Calculated properties

Zr2VS2Se4 (P3m1) / vdW-DF2 (remark: doubtful: it includes the strain energy of another functional's geometry) / ΔH_f -1.3 eV per atom
Al5NAs2Bi2 (R3m, no. 160) / HSE06 / ΔH_f -0.1 eV per atom
Ir8Ag (I4/mmm, no. 139) / PBEsol / ΔH_f 0.2 eV per atom
Ag2In2Te3S (C2, no. 5) / PET-OMAD-S (machine-learned potential) / ΔH_f -0.3 eV per atom
Ru2VO6 (Cmmm, no. 65) / r2SCAN / ΔH_f -1.6 eV per atom
Sn3ZnS4 (R-3m) / PBEsol / ΔH_f -0.4 eV per atom
VMo5Sn2 (P-4m2, no. 115) / TM (remark: doubtful: it includes the strain energy of another functional's geometry) / ΔH_f -0.1 eV per atom
Hg2Cd3S4Te (R3m, no. 160) / r2SCAN / ΔH_f -0.5 eV per atom
Ti5Cr3C2N2 (C2, no. 5) / PET-OMat-S (machine-learned potential) / ΔH_f -0.7 eV per atom
Hf2CuCo3 (P63/mmc) / HSE06 (remark: doubtful: it includes the strain energy of another functional's geometry) / ΔH_f -0.2 eV per atom
WO3 (tungsten trioxide) (R-3c, no. 167) / PBEsol / ΔH_f -2.2 eV per atom; vs measured: WO3 (P21/c): formation enthalpy -200 kcal/mol
TiW4Se10 (P-3m1) / HSE06 (remark: doubtful: it includes the strain energy of another functional's geometry) / ΔH_f -0.5 eV per atom
Sc3BN4 (Imm2) / RPA@r2SCAN / ΔH_f -1.3 eV per atom
ScPt2Zn (Fm-3m, no. 225) / PET-MAD-S 1.6 (machine-learned potential) / ΔH_f -1.0 eV per atom
Ta2Co9Ni (P4/mmm) / PBEsol / ΔH_f -0.1 eV per atom
Cs2TaOCl5 (I4mm, no. 107) / HSE06 / ΔH_f -2.0 eV per atom